First-principles data

Within r2SCAN, the (010) surface of Pt5PdGe2Si [Amm2] (11.4 Å film) is found to have an average nearest-neighbor distance of 2.464 Å, a film thickness (nucleus to nucleus) of 9.751 Å and a separation of the closest pair of atoms of 2.391 Å.

A film, in (110) orientation, of Ni2PdFe2Mn (thickness ≈ 7 Å, Co substituted for the outermost Mn) was studied in PBEsol, where its average nearest-neighbor distance equals 2.418 Å, its thickness t measured between outermost atomic centres equals 5.831 Å and its shortest interatomic distance between a substituted site and the remainder of the film equals 2.368 Å.

The (001) surface of Ba2CuP2O8 [C2/m] (13.2 Å film) was studied in HSE06 (remark: not the ground state), where its average nearest-neighbor distance equals 1.732 Å, its film thickness (nucleus to nucleus) equals 11.15 Å and its separation of the closest pair of atoms equals 1.506 Å.

Within r2SCAN, the (110) surface of TaRu3Al2 [P4/mmm] (8.7 Å film) is found to have an average nearest-neighbor distance of 2.588 Å, a film thickness (nucleus to nucleus) of 6.593 Å and a separation of the closest pair of atoms of 2.549 Å.

the ZnCuLuAs2(11-20) surface [P3m1] (8.1 Å thin film) was studied in r2SCAN, where its average nearest-neighbor distance equals 2.498 Å, its film thickness (nucleus to nucleus) equals 6.516 Å and its separation of the closest pair of atoms equals 2.389 Å.

the V3C(010) surface [Pnma] (9.8 Å thin film) was studied in r2SCAN, where its average nearest-neighbor distance equals 2.053 Å, its film thickness (nucleus to nucleus) equals 8.742 Å and its separation of the closest pair of atoms equals 1.975 Å.

Within HSE06, the Sr2SbBr(101) surface [I4_1/amd] (17.5 Å thin film) is found to have an average nearest-neighbor distance of 3.200 Å, a film thickness (nucleus to nucleus) of 16.01 Å and a separation of the closest pair of atoms of 3.080 Å.

A film, in (010) orientation, of SnAgAu4 (thickness ≈ 13 Å, indices referred to the ordered cell, Pd substituted for the outermost Au) was studied in PBEsol, where its average nearest-neighbor distance equals 2.754 Å, its thickness t measured between outermost atomic centres equals 11.18 Å and its shortest interatomic distance between a substituted site and the remainder of the film equals 2.662 Å.

Within PBEsol, the NiCoTa(100) surface [I4mm] (7.8 Å thin film) is found to have an average nearest-neighbor distance of 2.461 Å, a film thickness (nucleus to nucleus) of 6.003 Å and a separation of the closest pair of atoms of 2.378 Å.

Within r2SCAN, the NiCo2Ru(11-20) surface [P-6m2] (3.8 Å thin film) is found to have an average nearest-neighbor distance of 2.386 Å, a film thickness (nucleus to nucleus) of 2.515 Å and a separation of the closest pair of atoms of 2.304 Å.

Within PBEsol, the PdLaSb2(100) surface [P4/nmm] (8.9 Å thin film) is found to have an average nearest-neighbor distance of 2.812 Å, a film thickness (nucleus to nucleus) of 7.402 Å and a separation of the closest pair of atoms of 2.614 Å.

Within r2SCAN, the ZnMg4Ca2(0001) surface [R-3m] (14.8 Å thin film) is found to have an average nearest-neighbor distance of 2.963 Å, a film thickness (nucleus to nucleus) of 13.01 Å and a separation of the closest pair of atoms of 2.768 Å.

the In4SbSe3(100) surface [I4/mmm] (8.8 Å thin film) was studied in r2SCAN, where its average nearest-neighbor distance equals 2.891 Å, its film thickness (nucleus to nucleus) equals 6.415 Å and its separation of the closest pair of atoms equals 2.839 Å.

Within HSE06, the Sr3SiCl2(100) surface [Immm] (12.2 Å thin film) is found to have an average nearest-neighbor distance of 3.021 Å, a film thickness (nucleus to nucleus) of 9.498 Å and a separation of the closest pair of atoms of 2.919 Å.

Within r2SCAN, the Ti2HfSi2(101) surface [P4/mbm] (6.0 Å thin film) is found to have an average nearest-neighbor distance of 2.556 Å, a film thickness (nucleus to nucleus) of 5.097 Å and a separation of the closest pair of atoms of 2.471 Å.

Within r2SCAN, the CuAgY(110) surface [I4mm] (12.5 Å thin film) is found to have an average nearest-neighbor distance of 2.791 Å, a film thickness (nucleus to nucleus) of 10.39 Å and a separation of the closest pair of atoms of 2.719 Å.